{"compound": "Y3InSbAsTe2", "space_group": "R3m", "method": "r²SCAN", "density [g/cm³]": 5.73, "energy above competing phases [meV/atom]": 47, "cohesive energy [eV/atom]": 4.46, "states at Fermi level [per eV per atom]": 0.09}
{"compound": "(100)-oriented Zn2PtRu3O12 surface", "space_group": "Cmmm", "system": "slab: large", "method": "r²SCAN", "adsorption energy of H2O by r2SCAN [eV]": -0.61, "adsorption energy of NH3 by r2SCAN [eV]": -2.20, "adsorption energy of H2O less that of NH3 by r2SCAN [eV]": 1.60}
{"compound": "TaNi", "space_group": "Pmma", "method": "r²SCAN", "root-mean-square Fermi velocity [10⁵ m/s]": 4.59, "plasma frequency along a [eV]": 4.31, "plasma frequency along b [eV]": 7.11, "plasma frequency along c [eV]": 4.23}
{"compound": "CsGaTe2", "space_group": "C2/c", "method": "r²SCAN", "volume [Å³/atom]": 42.0}
{"compound": "pyrochlore yttrium pyrogermanate", "method": "r2SCAN, averaged at 300 K, over all directions", "mean hole mass [mₑ]": 2.58}
{"compound": "BaZr6Sn", "space_group": "Cmcm", "method": "r²SCAN", "shear modulus [GPa]": 25, "Young's modulus [GPa]": 63}
{"compound": "Ga4As3P", "space_group": "P-43m", "method": "r²SCAN", "net moment [μB/atom]": 0.00}
{"compound": "(211)-oriented Sn5O6 surface", "space_group": "P2_1/c", "method": "r²SCAN", "surface energy [J/m2]": 0.51}
{"compound": "Ni4In2RhRuO12", "space_group": "R3", "method": "r²SCAN", "shear modulus [GPa]": 76, "Young's modulus [GPa]": 201}
{"compound": "C5H6O2N2", "space_group": "Ibam", "method": "r2SCAN+rVV10", "net moment [μB/atom]": 0.00}
{"compound": "MnIn17Ga18As35Te", "space_group": "Pm", "method": "r2SCAN+rVV10", "energy of formation [eV/atom]": -0.38}
{"compound": "Cs4AgI3", "space_group": "P4/mmm", "method": "HSE", "computed least direct gap [eV]": 2.09, "computed band gap with spin-orbit coupling [eV]": 1.48}
{"compound": "BaMg2ZnGa2Ge2O10F2", "space_group": "C2", "method": "HSE", "volume [Å³/atom]": 13.3}
{"compound": "RuPt2Au2", "space_group": "R-3m", "method": "r²SCAN", "volume [Å³/atom]": 15.8}
{"compound": "PtZr4C2Cl3", "space_group": "C2/m", "method": "r²SCAN", "energy of formation [eV/atom]": -1.40}
{"compound": "CaHf2N3", "space_group": "P-3m1", "method": "r2SCAN+rVV10", "energy of formation [eV/atom]": -1.96}